Q: What does DFT (r2SCAN) give for Na2LaYO4 in C2/m, monoclinic (-2% [100] uniaxial strain)?
A: The computed Eg^dir is 4.710 eV.

Task: estimate the DFT-PBEsol result for CdZn4S5 in R3m (-2.4% biaxial strain in the (10-10) plane).
Answer: average electron effective mass 0.16 mₑ

Task: estimate the DFT (LDA) result for MnCl2 in C2/m, monoclinic ((001)-plane biaxial strain: -3%, cell clamped out of plane).
Answer: largest atomic spin magnetic moment 4.655 Bohr magnetons, E(ε) − E(0) 11.65 meV per atom and mean in-plane stress σ∥ (positive = tensile) -3.225 GPa

Q: What does DFT (LDA) give for TaWS3Se in P3m1, trigonal?
A: The average DOS within approximately ±0.2 eV of the Fermi level is 0.411 states/eV per atom.

Q: What does DFT (LDA) give for an isolated sheet of GeSe (in the GeTe lattice) (remark: without LO-TO splitting)?
A: The maximum zone-center phonon frequency (no LO-TO splitting) is 233 cm-1.

Task: estimate the DFT-PBEsol result for Co3NiSi8 in C2/m, monoclinic (+1% (001) biaxial strain).
Answer: lattice constant a 12.61 Å, unit-cell parameter b 3.802 Å, cell parameter along the c axis 6.465 Å, mass density 5.018 g/cm3, mean NN distance 2.300 Å and smallest first-neighbour distance of silicon 2.290 Å

Experimentally, Ag2CO3 (monoclinic, P21/m) at ambient pressure has a band gap of 2.5 eV.
Task: estimate the HSE06@PBE result for Ag2CO3 in C2/m, monoclinic (2.5 GPa).
Answer: computed band gap 1.86 eV

Q: What does PW91 give for Ga3PAs2 in Imm2, orthorhombic (remark: without LO-TO splitting)?
A: The maximum zone-center phonon frequency (no LO-TO splitting) is 347 cm-1.

Q: What does DFT-PBE give for Cd2ZnTe3 in P3m1 (-1.2% biaxial strain in the (0001) plane)?
A: The εzz (z normal to the (0001) plane) is 0.838 %.

Task: estimate the DFT-PBEsol result for Cr3Fe3Ge2 in P-6m2, hexagonal.
Answer: computed band gap 0.00 eV

Task: estimate the HSEsol result for LiMgPO4 in Pnma, orthorhombic (in the LiMnPO4 lattice).
Answer: computed band gap 7.00 eV

Q: What does DFT-PBEsol give for an isolated sheet of CrCl3?
A: The ionisation energy is 6.47 eV.